{"compound": "Cu₄ZrSc₂Si₄", "space_group": "Immm", "method": "DFT-r2SCAN", "plasma frequency [eV]": 2.98, "rms Fermi velocity [×10⁵ m/s]": 4.06, "resistivity times mean free path [×10⁻¹⁶ Ω m²]": 25.9, "lowest plasma frequency [eV]": 2.82, "highest plasma frequency [eV]": 3.18, "resistivity times mean free path along best axis [×10⁻¹⁶ Ω m²]": 24.4}